## CuScW₂O₈ (No. 15)
PBEsol results
formation enthalpy: -2.29 eV atom⁻¹

## L12 PtFe₃ (111) (No. 221), 8.6 Å film
MACE-MPA-0 (machine-learned potential) results
surface energy γ: 1.79 J/m^2

## AgCuSn (I4/mmm)
PBE results
formation enthalpy: 0.04 eV atom⁻¹

## MgSn₂O₃ (010) (No. 11), 8.0 Å film
PBE results
computed bandgap energy: 1.51 eV